AgCuGa$_{2}$TeS$_{3}$ (No. 8) was studied in DFT-HSE06, where its E$_{form}$ equals -0.6 eV atom⁻¹.